Computed values

At the a collision-limit estimate on ωB97M(2)//PBE0-D3(BJ) level, the gas-phase reaction SiMe3(OMe) → SiMe3 + OMe (remark: not checked against measurements) shows a log10 of an upper bound on the high-pressure rate constant in s⁻¹ (200 °C) of -35.8, a log10 of an upper bound on the high-pressure rate constant in s⁻¹ (300 °C) of -26.3 and a log10 of an upper bound on the high-pressure rate constant in s⁻¹ (400 °C) of -19.6.

At the rev-vdW-DF2 level, a single boron atom substituted into the molybdenum lattice 4.6 Å beneath the (100) face (remark: this method missed its lab check on pure metals) shows a substitution energy (B taken from gaseous BH3 minus 3/2 H2, Mo returned to solid Mo) of 1.21 eV.

According to r2SCAN+rVV10, the reaction Hf-O + NH3 → Hf-NH2 + H-O of one molecule with one Hf-O bond in HfO2 with an amorphous structure (post-reaction configuration for one typical 2.04 Å bond, original first shell of the attacked Hf: 6 O, of the leaving O: 3 Hf at 103° and 140° to the bond) (remark: a learned potential made the glass; other bonds change too; the attacked bond doesn't fully break) has a distance from the attacked Hf to the leaving O of 2.18 Å, a distance from the attacked Hf to the molecule's N of 2.30 Å, a distance from the molecule's N to the transferred H of 3.46 Å and a distance from the leaving O to the transferred H of 1.00 Å.

At the transition-state theory on PBEsol with r2SCAN+rVV10's prefactor level, an isolated Ir adatom at an Zn-alloyed B-type step edge on Ir(111) (Zn in alternate edge sites) (remark: the same calculation in r2SCAN+rVV10 missed its lab check on barriers; the adatom is metastable, as it's lower once it enters or rearranges the surface; the added element's arrangement is assumed; the prefactor is assumed, and may be tenfold off) shows a rate per path of descending the step by exchange (25 °C) of 3.5e+07 s⁻¹, a rate per path of descending the step by exchange (100 °C) of 3.2e+08 s⁻¹, a rate per path of descending the step by exchange (250 °C) of 4.1e+09 s⁻¹ and a rate per path of descending the step by exchange (400 °C) of 1.7e+10 s⁻¹.

According to HSE06 on r2SCAN+rVV10 geometries, antipolar orthorhombic (Pbca) ZrO2 with Er on 6.25% of the cation sites and compensating vacancies on 1.56% of the O sites (stress-free, one quasi-random Zr30Er2O63 cell) (remark: not checked against measurements; 4f levels left out) has a calculated band gap (counting any defect levels) of 4.9 eV.

At the CCSD(T) with measured sublimation enthalpies and rev-vdW-DF2's formation energy of the solid level, the reaction Ni(dmap)2(g) + SiHCl3(g) + H2(g) → NiSi(s) + CH3N(CH3)CH2C(CH3)O(g) + CH3CHCH2(g) + CH3NCH2(g) + 3 HCl(g) + H2O(g) (dmap: 1-dimethylamino-2-propoxide) shows a reaction enthalpy at 298 K of 2.91 eV.

At the transition-state theory on r2SCAN+rVV10 level, bis(cyclopentadienyl)cobalt adsorbed on a full inhibitor layer of aniline (bound by aniline → C6H6N* + ½ H2; 5.4 per nm²), less one molecule per cell, on pristine Cu(111) (cell footprint 1.48 nm², gas pressure set to 10 Pa) (remark: not checked against measurements; with estimated vibrations) shows a log10 of the equilibrium fractional coverage by the intact molecule, ignoring reactions (250 °C) of -6.1.

According to PBEsol ΔSCF on r2SCAN+rVV10 geometries, an O atom (in C2H5O3Zn; bonded to O and Zn) of the adsorbed product of the step O-ZnEt* + O3 → O-Zn(OOOEt)* (earlier: ZnEt2 binds at O-H and loses Et as C2H6) on hydroxylated w-ZnO(0001) with a bridging OH coverage of 5.6 nm⁻² (coverage 0.92 × 10¹⁴ cm⁻²) (remark: not checked against measurements; the slab has an unscreened polarization field; the product may have lower forms) has a core-level O 1s binding-energy shift (relative to O bonded to O in gaseous O3) of -6.60 eV.

According to transition-state theory with Eckart tunneling on PBE0-D3(BJ)//ωB97X-D3(BJ), the gas-phase reaction HCl + SiH3OSiOSiH3 → SiHCl(OSiH3)2 (second reactant: a molecular model of a twofold Si, which is a silylene; surface modeled: silica) (remark: not checked against measurements) has a log10 of the rate constant in cm³ molecule⁻¹ s⁻¹ (100 °C, high-pressure limit) of -17.0, a log10 of the rate constant in cm³ molecule⁻¹ s⁻¹ (200 °C, high-pressure limit) of -16.2, a log10 of the rate constant in cm³ molecule⁻¹ s⁻¹ (300 °C, high-pressure limit) of -15.6 and a log10 of the rate constant in cm³ molecule⁻¹ s⁻¹ (400 °C, high-pressure limit) of -15.2.

At the r2SCAN+rVV10 level, ZrCp(NMe2)3 adsorbed on bare Cu2O(111) (molecular adsorption, coverage 0.81 nm⁻²) (remark: not checked against measurements; partly dissociated, with a bond stretched by over 18%; distant slab atoms move, so it may depend on the cell's size; the surface is metastable, as it has a lower form) shows an adsorption energy (negative if bound) of -3.20 eV.

At the B2GP-PLYP-D3(BJ)//ωB97X-D3(BJ) level, the gas-phase dissociative ionization e⁻ + Mo(cod)(CO)2 → Mo(CO)2 + cod⁺ + 2 e⁻ (cod: 1,5-cyclooctadiene) (remark: not checked against measurements; a ground state's spin is unsure) shows a thermochemical threshold energy at 0 K of 11.82 eV.

At the r2SCAN+rVV10 level, Be-Si co-doped wurtzite AlN with 25% Be and 25% Si on the cation sites (zero stress, one Al24Be12Si12N48 special quasirandom structure (SQS)) shows an effective coordination number of N of 3.8 and a mean bond length of N of 1.815 Å.

At the GGA-PBEsol level, an O vacancy in a sandwich of monoclinic HfO2(010) between W(110) electrodes (1.7 angstrom from the electrode's outer atomic plane at interface no. 1, bonding partners 1 Hf and 2 W, 9.4×10¹³ per square centimetre) (remark: one site in one model; not checked against measurements) shows a formation energy at the electrode's Fermi level (against O2 molecules) of 4.48 eV, a scavenging energy to move this site's O into the electrode (negative if favourable) (between the electrode's inner atoms) of 4.54 eV and an energy to move this site's O to the nearer interface (negative if favourable) of -0.40 eV.

At the transition-state theory on r2SCAN+rVV10 (no better than guessing on published processes) level, the initial uptake of MoCl5 after the inhibitor hexafluoroacetylacetone (enol) (100 Pa; a full layer wherever it stays) on pristine Mo(110) compared to a-SiO2 with a surface OH density of 4.1 per nm² (partial pressure of the precursor: 10 Pa) (remark: this method missed its lab check on sticking probabilities; first steps on ideal surfaces, not a film's selectivity; one patch of a glass that a learned potential made; the limits are for a further step that takes 1 s or no time; the slab has a lower form; this approach missed its lab check on selectivity; uptake on Mo(110) is rough; uptake on SiO2 may be too low) shows a lower limit of log10 of the uptake rate on Mo(110) over that on SiO2 (400 °C) of -7.3, a lower limit of log10 of the uptake rate on Mo(110) over that on SiO2 (550 °C) of -8.5, a upper limit of log10 of the uptake rate on Mo(110) over that on SiO2 (400 °C) of -4.8 and a upper limit of log10 of the uptake rate on Mo(110) over that on SiO2 (550 °C) of -4.0.

According to HSE, As at the Zr position in baddeleyite (zirconia) (charge 0, spin 1/2, about C1 symmetry, nucleus: O with 3 Zr at 2.10 to 2.18 Å, 2.62 Å from the atom with the most spin) (remark: this charge is never the stable one) has an isotropic ¹⁷O hyperfine coupling a of -42.0 MHz, an axial ¹⁷O hyperfine coupling b (A∥ = a + 2b) of -12.7 MHz, a quadrupole coupling eQVzz/h of ¹⁷O of -0.76 MHz, a field-gradient asymmetry η of 0.67, a net spin on the atom (in its Voronoi cell) of 0.083 electrons and a net s spin on the atom (in its PAW sphere) of 0.005 electrons.

According to RPBE//rev-vdW-DF2, the CH2CH* fragmentation step giving CH2* + CH* on a CoAl(110) slab with an Al/Co mixed termination has an activation barrier from the adsorbed reactant of 1.31 eV.

According to B2GP-PLYP-D3(BJ)//ωB97X-D3(BJ), gaseous MnCp(OH) (name: (cyclopentadienyl)(hydroxo)manganese) (remark: not checked against measurements; spin-contaminated; an electronic state is unsure) has a vertical electron affinity of -0.07 eV.

According to optB88-vdW//r2SCAN+rVV10, the reaction O-[C4H12NSi]* + MoO2Cl2 → O-MoOCl2(O[C4H12NSi])* at a full inhibitor layer of bis(dimethylamino)dimethylsilane (bound by SiMe2(NMe2)2 + H* → SiC4H12N* + C2H7N; 2.0 per nm²) on a-TiO2 (4.1 OH/nm²) (lateral cell area: 1.46 nm²) (remark: not checked against measurements; one patch of a glass that a learned potential made) has a transition-state energy (relative to the separated reactants) of -0.24 eV, an activation barrier (from the adsorbed state) of 0.94 eV and a reaction energy (from the separated reactants to the adsorbed products) of -1.11 eV.

According to ωB97M-V//ωB97X-D3(BJ), gaseous SnH3(NiPr2) (name: (diisopropylamido)trihydridotin) has a N 2p share of the orbital emptied by vertical ionization of 73 %, a C 2p share of the orbital emptied by vertical ionization of 12 %, a H 1s share of the orbital emptied by vertical ionization of 9 % and a root-mean-square radius of the orbital emptied by vertical ionization of 1.6 Å.

According to RPBE//r2SCAN+rVV10, the reaction B2H6 → H* + B2H5* (dissociative adsorption) on pristine Ru(0001) surface (1.01 nm² slab cell) (remark: not checked against measurements; other bonds change too) has a reaction energy (from the separated reactants to the product) of -2.12 eV.

At the ωB97M-V/SMD//B3LYP-D4 level, the second transition state in the aqueous cleavage of the Si-O bond of Si(OSiH3)3-OH (a cluster model of SiO2) by F⁻ with NH4⁺ (3 further explicit waters, etchant at 1 mol/L, its parts already together, associative path; at this point: H transfer) (remark: a structure keeps a stray imaginary mode) shows a Si-O Wiberg bond order (bond to the leaving group) of 0.48, an intrinsic atomic orbital charge on the central Si of 1.90 e and an intrinsic atomic orbital charge on the leaving O of -0.78 e.

According to r²SCAN, Hf0.5Zr0.5O2:Ca (Pca2₁, 3.12% cation-site substitution, 1.56% of O sites vacant for charge balance) ((001) thin film under 0% biaxial strain, one quasirandom Zr16Hf15CaO63 supercell) (remark: not checked against measurements) has a lattice constant a of 5.269 Å, a lattice constant b of 5.056 Å and a lattice constant c of 5.098 Å.

At the ωB97M-V//PBE0-D3(BJ) level, the gas-phase reaction Ir(Me-amd)(C2H4)2 → Ir(Me-amd)(C2H4) + C2H4 (Me-amd: N,N'-dimethylacetamidinato) (remark: not checked against measurements) shows a bond dissociation enthalpy at 298 K of 199.9 kJ/mol, a Gibbs energy of reaction at 298 K and 1 bar of 148 kJ/mol, a Gibbs energy of reaction at 500 K and 1 bar of 112 kJ/mol and a Gibbs energy of reaction at 700 K and 1 bar of 77 kJ/mol.

At the r2SCAN+rVV10 level, a shorted SrIrO3(001)/KNbO3(001)/SrIrO3(001) MFM stack (tetragonal P4mm ferroelectric, IrO2 electrode termination) (17 cation planes thick, ending in KO, cubic perovskite SrIrO3 strained to fit the film, abrupt single-domain model, at the interface that the polarization points away from) (remark: not checked against measurements) shows an areal density of contacts from the film's O to the electrode's Ir of 6.3 per nm², a shortest length of contacts from the film's O to the electrode's Ir of 1.92 Å, a mean length of contacts from the film's O to the electrode's Ir of 1.92 Å, an areal density of contacts from the film's K to the electrode's O of 25.4 per nm², a shortest length of contacts from the film's K to the electrode's O of 2.92 Å and a mean length of contacts from the film's K to the electrode's O of 2.92 Å.

According to r2SCAN+rVV10, the reaction [C4H10O2Si]H* + Ru(EtCp)2 → [C4H10O2Si]Ru(EtCp)* + EtCpH (Ru(EtCp)2 = bis(ethylcyclopentadienyl)ruthenium) at a full inhibitor layer of butyltrihydroxysilane (bound by Si(nBu)(OH)3 + H* → SiC4H11O2* + H2O; 2.8 per nm²) on a-SiO2 (4.1 OH/nm²) (lateral cell area: 1.45 nm²) (remark: not checked against measurements; one patch of a glass that a learned potential made; the slab has a lower form) has a transition-state energy (relative to the separated reactants) of 1.11 eV, an activation barrier (from the adsorbed state) of 1.99 eV, a reaction energy (from the separated reactants to the adsorbed products) of 0.24 eV and a reaction energy (from the separated reactants to the separated products) of 1.83 eV.

At the r2SCAN+rVV10 level, wurtzite GaN with Si on 6.25% of the cation sites and compensating vacancies on 2.08% of the cation sites (stress-free, one quasi-random Ga44Si3N48 cell) shows a volume per cation site of 22.30 Å³, a c/a ratio of 1.630 and a mean internal parameter u of 0.3766.

At the HSE06 on r2SCAN geometries level, an O atom (bonded to 1 In, 1 Ga and 1 Zn; 3.00 Å from the defect) at an O vacancy holding one H (charge +1; as H on metal; the missing O was bonded to 2 Ga and 1 Zn; nearest metals Ga at 1.7 Å, Ga at 1.9 Å, Zn at 2.0 Å, In at 3.2 Å and Zn at 3.4 Å) in In-Ga-Zn oxide (amorphous, 1:1:2 metal atomic ratio) (remark: such values missed their lab check; a learned potential made the glass) shows a quadrupole coupling C_Q of ¹⁷O of 5.41 MHz.

According to GGA-PBEsol, wurtzite GaN (stress-free, uniform polarization reversal through the layered hexagonal structure) (remark: the same calculation in r2SCAN+rVV10 missed its lab check; real films switch at far lower fields) has an intrinsic coercive field from the path's steepest slope (forward) of 39.2 MV/cm and an intrinsic coercive field from the path's steepest slope (backward) of 39.4 MV/cm.

According to PBE0-D3(BJ)//ωB97X-D3(BJ), the gas-phase dissociative ionization e⁻ + Zr(CH2tBu)Cl3 → ZrCl3⁺ + CH2tBu + 2 e⁻ (remark: not checked against measurements) has a thermochemical threshold energy at 0 K of 10.65 eV.

According to RPBE+D4, interstitial F at the coincidence interface of Al3Sc(111) with two sheets of graphene (solute coverage of one atom per 0.87 nm², surface unit cells matched 3:16, relative rotation 30°, 1.8% and 1.8% strain on graphene) (remark: the same calculation in r2SCAN missed its lab check; an idealized interface, with no sites tried inside the graphene) has a Rice-Wang change in the work of separation per solute atom (negative if embrittling) (solute on the Al3Sc fracture surface) of -0.20 eV.

At the DFT-LDA level, Hf0.5Zr0.5O2:Mn (Pca2₁, 3.12% cation-site substitution, 1.56% of O sites vacant for charge balance) (all stresses relaxed to zero, one SQS model Zr16Hf15MnO63, homogeneous (not domain-wall) switching with polar and spacer layers swapped) (remark: not checked against measurements) shows an energy of the reversed state relative to the start, with the dopants left in place of 18.4 meV per formula unit and a spontaneous polarization (half the charge switched along c) of 53.6 μC/cm².

At the HSE06 ΔSCF on r2SCAN geometries level, an O atom (of a hydroxyl; neighbours Ga at 2.04 Å (which has 5 O), In at 2.26 Å (5 O), In at 2.42 Å (6 O); H at 0.976 Å; 0.98 Å from the defect) at interstitial H (charge +1; as a hydroxyl; nearest metals Ga at 2.5 Å, In at 2.8 Å, In at 2.9 Å, In at 3.0 Å and In at 3.0 Å) in low-density amorphous InGaZnO4 (4.75 g/cm³) (remark: a learned potential made the glass; includes a lasting rearrangement of the glass; without the cell's charged background, about 0.2 eV higher per unit of positive charge) shows a core-level O 1s binding-energy shift (relative to its element's mean in the defect-free film) of 1.25 eV.